DFT results

AgV2TiF11 (space group C2/m); PBE+U; largest local magnetic moment (spin contribution) 1.880 μB